r²SCAN run on Ca2TaTe4 [Cm] finished: theoretical density = 5.72 g cm⁻³, decomposition energy ΔEd (compound minus competing phases) = 60 meV per atom, energy of cohesion = 4.25 eV/atom, total density of states (TDOS) at EF = 0.20 per eV per atom
r2SCAN+rVV10 run on PtSi2O6 [P-1] finished: theoretical density = 4.85 g cm⁻³, decomposition energy ΔEd (compound minus competing phases) = 54 meV per atom, energy of cohesion = 5.86 eV/atom
r²SCAN run on Mg2ZrO4 [P4122] finished: theoretical density = 4.10 g cm⁻³, decomposition energy ΔEd (compound minus competing phases) = 63 meV per atom, energy of cohesion = 6.16 eV/atom
r2SCAN+rVV10 run on BaZrSe2S [Pnma] finished: theoretical density = 5.29 g cm⁻³, decomposition energy ΔEd (compound minus competing phases) = 2 meV per atom, energy of cohesion = 5.36 eV/atom
r2SCAN+rVV10 run on GeS4 [C2] finished: theoretical density = 2.69 g cm⁻³, decomposition energy ΔEd (compound minus competing phases) = 22 meV per atom, energy of cohesion = 3.49 eV/atom
r²SCAN run on HfSi2N4 [R-3m] finished: theoretical density = 6.17 g cm⁻³, decomposition energy ΔEd (compound minus competing phases) = 221 meV per atom, energy of cohesion = 6.24 eV/atom
r2SCAN+rVV10 run on Bi2GeS5 [P-1] finished: theoretical density = 5.26 g cm⁻³, decomposition energy ΔEd (compound minus competing phases) = 70 meV per atom, energy of cohesion = 3.43 eV/atom
r²SCAN run on NiCu6Sn [C2/m] finished: theoretical density = 9.17 g cm⁻³, decomposition energy ΔEd (compound minus competing phases) = 20 meV per atom, energy of cohesion = 3.94 eV/atom, total density of states (TDOS) at EF = 0.35 per eV per atom
r2SCAN+rVV10 run on MgSiO2(CO3) [P1] finished: theoretical density = 2.74 g cm⁻³
r²SCAN run on La3ScGe3 [Cc] finished: theoretical density = 6.06 g cm⁻³, decomposition energy ΔEd (compound minus competing phases) = 65 meV per atom, energy of cohesion = 4.83 eV/atom, total density of states (TDOS) at EF = 0.47 per eV per atom
r²SCAN run on Lu2WRu6Sn3 [Immm] finished: theoretical density = 12.51 g cm⁻³, decomposition energy ΔEd (compound minus competing phases) = -39 meV per atom, energy of cohesion = 5.76 eV/atom, total density of states (TDOS) at EF = 0.03 per eV per atom
r2SCAN+rVV10 run on Sc3Se3S [Amm2] finished: theoretical density = 4.43 g cm⁻³, decomposition energy ΔEd (compound minus competing phases) = 5 meV per atom, energy of cohesion = 5.45 eV/atom, total density of states (TDOS) at EF = 0.29 per eV per atom
r²SCAN run on La2RuN3 [Immm] finished: theoretical density = 7.50 g cm⁻³, decomposition energy ΔEd (compound minus competing phases) = -31 meV per atom, energy of cohesion = 5.86 eV/atom, total density of states (TDOS) at EF = 0.03 per eV per atom
r2SCAN+U run on MnHf3Mo8O32 [R-3m] finished: theoretical density = 2.84 g cm⁻³, decomposition energy ΔEd (compound minus competing phases) = 66 meV per atom
r²SCAN run on Mn2IrPd [P4/mmm] finished: theoretical density = 11.97 g cm⁻³, decomposition energy ΔEd (compound minus competing phases) = 177 meV per atom, energy of cohesion = 4.75 eV/atom, total density of states (TDOS) at EF = 0.48 per eV per atom
r²SCAN run on NaMoSi2O6 [C2/c] finished: theoretical density = 4.07 g cm⁻³, decomposition energy ΔEd (compound minus competing phases) = 16 meV per atom, energy of cohesion = 5.90 eV/atom
r²SCAN run on Au2Ga2SiO4 [P21/c] finished: theoretical density = 7.86 g cm⁻³, decomposition energy ΔEd (compound minus competing phases) = 67 meV per atom, energy of cohesion = 4.92 eV/atom, total density of states (TDOS) at EF = 0.10 per eV per atom
r²SCAN run on AgGaS2 [I4/mcm] finished: theoretical density = 5.20 g cm⁻³, decomposition energy ΔEd (compound minus competing phases) = 165 meV per atom, energy of cohesion = 3.37 eV/atom [experimental value: AgGaS2 (I-42d): density = 4.69 g/cm³ (single crystal, 298 K, X-ray diffraction)]
r2SCAN+U run on BeNiAlO4 [Pnma] finished: theoretical density = 4.51 g cm⁻³, decomposition energy ΔEd (compound minus competing phases) = 42 meV per atom
PBEsol run on NbVMn4 [F-43m] finished: theoretical density = 8.33 g cm⁻³, decomposition energy ΔEd (compound minus competing phases) = 71 meV per atom, total density of states (TDOS) at EF = 1.91 per eV per atom
r2SCAN+rVV10 run on Cu2HgRuSe4 [R-3m] finished: theoretical density = 7.18 g cm⁻³, decomposition energy ΔEd (compound minus competing phases) = 145 meV per atom, energy of cohesion = 3.50 eV/atom, total density of states (TDOS) at EF = 0.47 per eV per atom
r2SCAN+U run on NiSc2O4 [P21/c] finished: theoretical density = 4.57 g cm⁻³, decomposition energy ΔEd (compound minus competing phases) = 59 meV per atom
r2SCAN+U run on Na3BaCrW2ReO12 [P2/c] finished: theoretical density = 7.15 g cm⁻³
r²SCAN run on SrRuO(O2)2 [P4/mcc] finished: theoretical density = 5.27 g cm⁻³, decomposition energy ΔEd (compound minus competing phases) = 124 meV per atom, energy of cohesion = 4.62 eV/atom